a free-standing (112) film of 8 cation layers cut from tetragonal (P42/nmc) HfO2 (indexed on a 3.6 × 3.6 × 5.2 Å cell, with 1 NH3 taken up on each face per 36 Å² cell) was studied in r2SCAN+rVV10 (remark: not checked against measurements; it may have no barrier to the lower form; sensitive to the arrangement of H; only metastable), where its average bond length of NH₂ bonded to 1 cation on the surface with the higher vacuum level equals 2.07 Å, its mean q_Bader of NH₂ bound to 1 cation (face with higher E_vac) equals -0.58 e, its average metal–oxygen bond distance for O bonded to 3 cations on the side with the higher vacuum level equals 2.09 Å, its ⟨q_Bader⟩ of O bound to 3 cations at the higher-E_vac surface equals -1.30 e, its average bond length of OH bonded to 1 cation on the surface with the higher vacuum level equals 1.94 Å and its mean q_Bader of OH bound to 1 cation (face with higher E_vac) equals -0.65 e.